[r2SCAN+rVV10] amorphous SiO2 with 4.1 OH per nm², 1-octanethiol adsorbed, 2.90 nm² cell (remark: one patch of a glass that a learned potential made; the slab has a lower form): change in the cell's dipole moment on adsorption (positive if its positive end points outward) = -0.16 e Å, zero-point correction to the adsorption energy = 0.03 eV, harmonic entropy of adsorption (250 °C, 1 bar) = -198 J/(mol K)
[r2SCAN+rVV10] Cl-terminated Si₀.₅Ge₀.₅(100)-(2×1) (one Cl per dimer atom), methylsilane adsorbed, in-plane cell area 1.22 nm² (remark: one random arrangement of the alloy): change in the cell's dipole moment on adsorption (positive if its positive end points outward) = -0.05 e Å, zero-point correction to the adsorption energy = 0.02 eV, harmonic entropy of adsorption (250 °C, 1 bar) = -117 J/(mol K)
[r2SCAN+rVV10] a-HfO₂ slab with 6.7 surface OH per nm², C6H6 adsorbed, in-plane cell area 1.19 nm² (remark: one patch of a glass that a learned potential made): change in the cell's dipole moment on adsorption (positive if its positive end points outward) = 0.02 e Å, zero-point correction to the adsorption energy = 0.02 eV, harmonic entropy of adsorption (250 °C, 1 bar) = -133 J/(mol K)
[r2SCAN+rVV10] clean (111) surface of copper, phenol adsorbed, in-plane cell area 0.88 nm²: change in the cell's dipole moment on adsorption (positive if its positive end points outward) = 0.40 e Å, change in work function on adsorption = -0.82 eV, zero-point correction to the adsorption energy = -0.01 eV, harmonic entropy of adsorption (250 °C, 1 bar) = -158 J/(mol K)